When the point defect Sb(V) in 1T-vanadium diselenide (site fraction 1/9) is calculated with rMS-RPBEl, the DOS near EF (about ±0.4 eV) is 0.417 states/eV per atom, the spin polarization ratio near the Fermi energy is 49.54 %, the net spin magnetisation per cell is 9.194 Bohr magnetons and the maximum local spin moment is 1.739 Bohr magnetons.
We ran r²SCAN on the point defect Pb(In) in CrPt6In (P4/mmm, No. 123) (site fraction 1/4) and found that its lattice parameter a is 3.965 Å, its lattice parameter c is 7.951 Å, its average bond length at the dopant site (12 nearest neighbors) is 2.875 Å and its relative variation of the volume per atom is 0.832 %.
We ran HSE on H4CoO2Br2 (C2/m, No. 12) and found that its calculated energy of the lowest unoccupied state relative to the highest occupied state is 3.998 eV and its maximum local spin moment is 2.676 Bohr magnetons.
When the neutral point defect In(i) in InGa6AlN8 (F-43m, No. 216) (relative to the pure elements, supercell of 32 atoms) is calculated with TPSS (remark: doubtful: it includes the strain energy of another functional's geometry), the E_f is 9.59 eV.
When magnesium cyanamide (I-42d, No. 122) is calculated with HSE, the calculated electronic band gap is 5.40 eV.
When Nb4CoAg2 (Cmmm, No. 65) is calculated with GGA-PBEsol, the longitudinal wave velocity of the polycrystalline aggregate is 5.671 km/s, the polycrystalline transverse sound velocity is 3.004 km/s and the ΘD (elastic) is 395.3 K.
We ran HISS on Cd2Zn3S2Se3(100) (Imm2, No. 44) (d_slab = 8.0 Å) and found that its calculated electronic band gap is 2.98 eV.
When EuSnF7(100) (P21, No. 4) (d_slab = 11.8 Å) is calculated with SOGGA, the magnetization M is 0.67 μ_B/atom.